Computed values

| formula | symmetry | case | theory | remark | result |
|---|---|---|---|---|---|
| a-HfO2 (6.7 OH/nm²) | - | reaction O-[C4H12NSi]* + Ru(EtCp)2 → O-Ru(EtCp)* + [C4H12NSi]EtCp (Ru(EtCp)2 = bis(ethylcyclopentadienyl)ruthenium) at a full inhibitor layer of bis(dimethylamino)dimethylsilane (bound by SiMe2(NMe2)2 + H* → SiC4H12N* + C2H7N; 1.7 per nm²), in-plane cell area 1.19 nm², pressure of the gas 10 Pa | transition-state theory on optB88-vdW//r2SCAN+rVV10 | not checked against measurements; from a constrained structure, not a true saddle; one patch of a glass that a learned potential made; with estimated vibrations | log k (base 10, k in s⁻¹) for the surface reaction from the adsorbed state at 250 °C -36.6 |
| 4H-carborundum | - | Be at the C position, 4H structure, k site of the C sublattice, defect charge -2, 1e20 defects per cm³, BTE-RTA at 300 K, phonon-carrier scattering excluded | PBEsol (partly with r2SCAN force constants) + T-matrix and Boltzmann transport | the same calculation in r2SCAN missed its lab check on dopants that give free carriers; the defect's scattering is probably a little low; the change in the bonds probably reaches beyond the atoms calculated | upper cutoff frequency for 50% of the cumulative phonon thermal conductivity 3.7 THz; phonon MFP Λ at κ_cum/κ_L = 50% 980 nm |
| wurtzite Al0.75Sc0.25N in which Mg replaces 4.17% of the cations and O replaces 4.17% of the anions | - | zero pressure, one Al34Sc12Mg2N46O2 SQS | HSE | the same calculation in r2SCAN+rVV10 missed its lab check | ε∞ (E ⊥ c) 4.55; electronic contribution-only relative permittivity ε_∞,33, 3 ∥ c 4.72 |
| Cl-passivated Si(111) (one Cl per top Si atom) in which 2.6 Cl/nm² have been swapped for F | - | removal of one surface atom as SiF(g), 1.15 nm^2 surface supercell | RPBE//r2SCAN+rVV10 | not checked against measurements; an upper bound | ΔE_rem (minimum over sites found, any ligands supplied by the surface) 5.04 eV |
| N6Nb5 | #193 | structure optimized with r2SCAN | LAK | - | areal ballistic conductance for transport normal to the (0001) plane 0.448 ×10¹⁵ S/m²; areal ballistic conductance for transport normal to the (10-10) plane 0.360 ×10¹⁵ S/m²; areal ballistic conductance for transport normal to the (11-20) plane 0.361 ×10¹⁵ S/m²; areal ballistic conductance for transport normal to the (10-11) plane 0.396 ×10¹⁵ S/m² |
| P42/nmc tetragonal Hf0.5Zr0.5O2, Ba on 6.25% of cation sites, compensating O vacancies on 3.12% of O sites | - | +2% biaxial strain relative to the polar phase's (111) plane, lowest-energy orientation for this phase, one Hf15Zr15Ba2O62 SQS cell | GGA-PBEsol | not checked against measurements; the tetragonal cell is distorted, and is tetragonal only on average | smallest pseudocubic lattice constant 5.141 Å; intermediate pseudocubic lattice parameter 5.175 Å; long-axis lattice parameter of the pseudocubic cell 5.237 Å |
| interstitial Cl in a-InGaZnO4 at a reduced density of 5.53 g/cm³ | - | charge -1, as a chloride ion, with Cl bonded to Ga at 2.37 Å, Zn at 2.43 Å | r²SCAN | a learned potential made the glass | ω_max of the defect (harmonic, host fixed) 268 cm-1; Bader partial charge on that chlorine -0.64 e |
| pristine tungsten (110) substrate | - | O atom (in C6H15O3Si; bonded to C and Si) of reacted Si(OEt)4 (split into C6H15O3Si (on W) and C2H5O (on W)), surface coverage 0.88 nm⁻² | PBEsol ΔSCF on r2SCAN+rVV10 geometries | not checked against measurements; other products may be lower | core-level O 1s binding-energy shift (relative to O bonded to C and Si in gaseous Si(OEt)4, after adding the adsorbate-free surface's work function) -0.76 eV |
| α-quartz silicon dioxide | #154 | P at the Si position complexed with B at the Si position, charge +1, spin 1/2, about C1 symmetry, nucleus: Si with 4 O at 1.59 to 1.67 Å, 1.67 Å from the atom with the most spin | DD-PBE0 on HSE06 geometries | - | integrated spin magnetization in the atom's Voronoi volume -0.004 electrons |
| the hcp Ru(0001) / 3 atomic planes of Ta-terminated rock-salt TaN(111) / hcp Ru(0001) junction | - | listed from the bottom up, matched at 4:3:4 surface cells, strained by up to 0.3%, each crystal's close-packed rows turned from the last one's by 30° then 30° | RPBE | the same calculation in r2SCAN missed its lab check; an idealized interface | adhesion strength as work of adhesion, TaN to overlying Ru 5.17 J/m² |
| Mo(110) at a terrace loading of 0.9 F/nm² | - | etch step *MoO + *F → MoOF(g) (the Mo is an adatom, and takes F from the terrace), 1.12 nm^2 surface supercell | r2SCAN+rVV10 | not checked against measurements; the open-shell product is less sure | reaction energy to the separated products 5.15 eV; desorption energy of the volatile product 5.45 eV; ΔE_des of the volatile product from its most stable adsorbed configuration located 5.59 eV |
| gaseous hydrogen selenide (H2Se) | - | Se atom (bonded to 2 H), isolated molecule | PBEsol ΔSCF on r2SCAN+rVV10 geometries | its lab check passed, but lacked some of these elements; its calibration, in a metal, may not carry over | Se 3d5/2 core-electron binding energy (CEBE) relative to vacuum after calibration to a single measured line 62.21 eV |
| layered hexagonal GaN alloyed with Y (33.3% of the cation sublattice), flat layers imposed | - | pinned to the wurtzite polymorph's (0001) surface mesh, biaxial in-plane strain of 0%, cation disorder from a single Ga32Y16N48 SQS | r2SCAN+rVV10 | - | effective coordination number (ECN) of Ga 3.2; average length of bonds to Ga 1.895 Å; effective coordination number (ECN) of Y 4.1; average length of bonds to Y 2.208 Å; effective coordination number (ECN) of N 2.9; average length of bonds to N 1.941 Å |
| the fourth transition state in the aqueous cleavage of the Si-N bond of Si(NH2)2F-NHSiH3 (a cluster model of silicon nitride) by HF2⁻ with NH4⁺ | - | 3 further explicit waters, etchant at 1 mol/L, its parts already together, associative path; at this point: H transfer | ωB97M-V/SMD//B3LYP-D4 | - | Wiberg bond index (WBI) for the Si-N bond to the departing group 0.49; IAO charge on the central Si atom 1.89 e; IAO-derived partial atomic charge on the N being displaced -0.99 e |
| clean (0001) surface of ruthenium | - | reaction HfCpCl3 → Hf(C5H5)Cl2* + Cl* (HfCpCl3 = trichloro(cyclopentadienyl)hafnium), in-plane cell area 1.01 nm², pressure of the gas 10 Pa | transition-state theory on r2SCAN+rVV10 | this method missed its lab check on sticking probabilities; the adsorbed molecule has a nearly broken bond; the product can fall back, so it assumes a further step that takes 1 s | log10 of the net rate per site in s⁻¹ at 150 °C, ignoring competing reactions -4.8; log10 of the net rate per site in s⁻¹ at 250 °C, ignoring competing reactions -3.8; log10 of the net rate per site in s⁻¹ at 350 °C, ignoring competing reactions -3.1; log10 of the net rate per site in s⁻¹ at 450 °C, ignoring competing reactions -2.7 |
| gas-phase electron-impact dissociative ionization SiCl2(SH) + e⁻ → SH⁺ + SiCl2 + 2e⁻ | - | - | r2SCAN-D4//ωB97X-D3(BJ) | not checked against measurements | thermodynamic threshold energy at 0 K 12.64 eV |
| EtOH adsorbed on fluorinated bixbyite In2O3(111), with 3.4 bridging F per nm² | - | coverage 0.56 per nm², intact | HSE06-D3//r2SCAN+rVV10 | not checked against measurements | adsorption energy E_ads (negative = exothermic) -1.39 eV |
| clean Ru(0001) vs. amorphous SiO2 with 4.1 OH/nm² | - | initial uptake of AlCl3 after the inhibitor aniline (100 Pa; a full layer wherever it stays), precursor pressure of 10 Pa | transition-state theory on rev-vdW-DF2//r2SCAN+rVV10 (no better than guessing on published processes) | this method missed its lab check on sticking probabilities; first steps on ideal surfaces, not a film's selectivity; one patch of a glass that a learned potential made; the reference surface relaxed to a lower form; the slab has a lower form; this approach missed its lab check on selectivity; uptake on Ru(0001) may be too high; uptake on SiO2 may be too high | log10(R_Ru(0001)/R_SiO2) for uptake at 150 °C 0.0; log10(R_Ru(0001)/R_SiO2) for uptake at 250 °C 0.0; log10(R_Ru(0001)/R_SiO2) for uptake at 350 °C 0.0 |
| IrSi(011) surface step from H2O* + I* to HI* + OH* (terminating layer Si, crystal axes b < a < c) | - | - | harmonic transition-state theory on RPBE//rev-vdW-DF2 | a lower minimum lies just before the saddle; probably too high; no saddle, and the path may rise further | log10(k_f/s⁻¹) at 200 °C, per site at unit coverages 8.5; log10(k_f/s⁻¹) at 300 °C, per site at unit coverages 9.5; log10(k_f/s⁻¹) at 400 °C, per site at unit coverages 10.2 |
| amorphous In-Ga-Zn oxide (In:Ga:Zn = 2:1:1) | - | Zn atom (bonded to 4 O; 3.96 Å from the defect) at an O vacancy holding one H (charge -1; as H on metal; the missing O was bonded to 4 In; nearest metals In at 1.9 Å, In at 2.4 Å, In at 2.7 Å, In at 2.9 Å and In at 3.5 Å) | LAK on r2SCAN geometries | such values missed their lab check; a learned potential made the glass; it may ionize in a larger cell; metals trap two of the electrons, and in HSE06 such forms are almost never as stable as charge +1 | C_Q(⁶⁷Zn) 17.9 MHz |
| bare monoclinic ZrO2(-111) | - | surface Zr atom (bonded to 6 O, and to F of the adsorbate; 0.8 Å below the adsorbate-free surface's top heavy atom; one of 2 alike) beside reacted hexafluorobutadiene (split into C4F4 (on O and Zr) and 2 × F (on Zr)), coverage 0.75 per nm² | HSE06 ΔSCF on r2SCAN+rVV10 geometries | its lab check passed, but had no case like this; its calibration, in a metal, may not carry over; other products may be lower; less sure for a transition metal in a compound | E_B(Zr 3d5/2) (adsorbate-free surface E_vac = 0, calibrated to one experimental line) 187.02 eV |
| one V atom on defect-free freestanding single-layer 1T-HfS2 | - | transition state for permeation through the layer | r2SCAN+rVV10 | the saddle is unconfirmed; an electronic state is unsure | E_def of the sheet 3.79 eV |
| H2 on the bare copper (111) surface | - | coverage 1.14 per nm², reacted: split into 2 × H (on Cu), 1 H-H bond opened | vdW-DF2 | the same calculation in r2SCAN+rVV10 missed its lab check; other products may be lower | reactive adsorption energy from the gas (negative if exothermic) 0.46 eV |
| CH3N(CH2)CH2CH(CH3)O on Ni-terminated δ-Ni2Si(100), axes b < a < c | - | - | r2SCAN+rVV10//rev-vdW-DF2 | the same calculation in rev-vdW-DF2 missed its lab check | formation energy ΔE_f with respect to gaseous CH4, NH3, H2O and H2 3.61 eV |